Simulation summary

| Crystal | Symmetry | Method | Result |
|---|---|---|---|
| RbCo2F6 | C2/m | r2SCAN+U | m*_DOS (electrons) 11 m_0; N_C (300 K) 9.7e+20 cm⁻³; energy of the next same-spin conduction band above the lowest conduction band 0.01 eV; effective mass (holes) 8.1 m_0; hole density-of-states effective mass 12 m_0; effective density of states in the valence band at 300 K 1e+21 cm⁻³ |
| Bi2FeCrO6 | R3 | r2SCAN+U | m*_DOS (electrons) 9.4 m_0; N_C (300 K) 7.2e+20 cm⁻³; energy of the next same-spin conduction band above the lowest conduction band 0.00 eV; energy separation to the opposite-spin conduction band minimum 0.89 eV; effective mass (holes) 2.1 m_0; hole density-of-states effective mass 2.5 m_0 |
| InTe2Y | P2/m, #10 | r2SCAN+rVV10 | m*_DOS (electrons) 1.2 m_0; N_C (300 K) 3.2e+19 cm⁻³; energy separation between the two lowest conduction bands 0.00 eV; effective mass (holes) 0.39 m_0; hole density-of-states effective mass 0.53 m_0; effective density of states in the valence band at 300 K 9.6e+18 cm⁻³ |
| NiO11P4 | P21/c, #14 | r2SCAN+U | m*_DOS (electrons) 15 m_0; N_C (300 K) 1.4e+21 cm⁻³; energy of the next same-spin conduction band above the lowest conduction band 0.00 eV; energy separation to the opposite-spin conduction band minimum 0.54 eV; effective mass (holes) 37 m_0; hole density-of-states effective mass 14 m_0 |
| TlAgBiCl6 | C2 | r2SCAN+rVV10 | m*_DOS (electrons) 6.4 m_0; N_C (300 K) 4.1e+20 cm⁻³; energy of the next same-spin conduction band above the lowest conduction band 3.18 eV; effective mass (holes) 2.2 m_0; hole density-of-states effective mass 3.4 m_0; effective density of states in the valence band at 300 K 1.5e+20 cm⁻³ |
| HfMnO6Pt | P42nm, #102 | r2SCAN+U | m*_DOS (electrons) 1.2 m_0; N_C (300 K) 3.5e+19 cm⁻³; energy of the next same-spin conduction band above the lowest conduction band 0.14 eV; effective mass (holes) 3.4 m_0; hole density-of-states effective mass 3.7 m_0; effective density of states in the valence band at 300 K 1.8e+20 cm⁻³ |
| CaH4O8P2 | P-1, #2 | DFT-r2SCAN | m*_DOS (electrons) 0.52 m_0; N_C (300 K) 9.3e+18 cm⁻³; energy separation between the two lowest conduction bands 1.60 eV; effective mass (holes) 7.7 m_0; hole density-of-states effective mass 11 m_0; effective density of states in the valence band at 300 K 8.8e+20 cm⁻³ |
| La2NP | P2/c, #13 | DFT-r2SCAN | m*_DOS (electrons) 1.0 m_0; N_C (300 K) 2.5e+19 cm⁻³; energy separation between the two lowest conduction bands 0.13 eV; effective mass (holes) 0.58 m_0; hole density-of-states effective mass 0.86 m_0; effective density of states in the valence band at 300 K 2e+19 cm⁻³ |